1. CoCuGa2Rh4 (space group P4/mmm): DFT-r2SCAN reflectance (450 nm) 55 %, reflectance (550 nm) 58 %, reflectance (633 nm) 59 %, reflectance (650 nm) 59 %
2. CeFr2I6Li (space group Fm-3m): r²SCAN+U energy above hull 0.0 meV/atom, density 4.91 g/cm³
3. NaPr(SeO4)2 (space group P-1): DFT-r2SCAN mean electron mass 0.61 m_e
4. CoCr2Ru (space group Immm): DFT-r2SCAN elastic constant (C44) 64.3 GPa, elastic constant (C55) 116 GPa, elastic constant (C66) 126 GPa
5. GaO9P3 (space group P21/c): DFT-r2SCAN electron mass (at 18° from [10−1]) 0.53 m_e, electron mass (along [101]) 0.56 m_e, electron mass (along b) 0.59 m_e
6. K2Mn2C12O12·2H2O (space group P21/c): r²SCAN+rVV10 energy of formation -1.1 eV/atom
7. AgCaCu2F8 (space group I-4): DFT-r2SCAN theoretical band gap 0.2 eV
8. Cu3Ga3Se8Si (space group P-4): DFT-HSE06 theoretical least direct gap 1.98 eV, theoretical band gap with spin-orbit coupling 1.94 eV
9. Na2Cu2ZrSe4 (space group C2/m): DFT-r2SCAN volume 21 Å³/atom
10. B2IrTi2 (space group P4/mbm): DFT-r2SCAN absorption of a small sphere in water (400 to 700 nm) 13 μm²/μm³, absorption of a small sphere in water (700 to 1350 nm) 3.4 μm²/μm³
11. Au3GaMg2 (space group P-3m1): DFT-r2SCAN bulk modulus 97 GPa
12. Bi5Ca8Te (space group I-4): r²SCAN+rVV10 field gradient Vzz (Te) 4.94 ×10²¹ V/m², field gradient's asymmetry (Te) 0.00
13. NiSi2Tb (space group Cmcm): DFT-r2SCAN elastic constant (C11) 201 GPa, elastic constant (C12) 97.1 GPa, elastic constant (C13) 68.5 GPa, elastic constant (C22) 213 GPa, elastic constant (C23) 109 GPa, elastic constant (C33) 234 GPa
14. Li6Ti2O7 (space group P-1): DFT-r2SCAN mean electron mass 3.00 m_e
15. PRh2Sn (space group P21/c): DFT-r2SCAN field gradient Vzz (Sn) 11.1 ×10²¹ V/m², field gradient's asymmetry (Sn) 0.90, field gradient Vzz (P) -3.94 ×10²¹ V/m², field gradient's asymmetry (P) 0.44
16. CsRb2AgF4 (space group Cmcm): r²SCAN shifted to the HSE06 gap refractive index at long wavelengths 1.51, electronic permittivity 2.27, refractive index at 589 nm 1.52, birefringence at long wavelengths 0.011, birefringence at 589 nm 0.012, Abbe number 63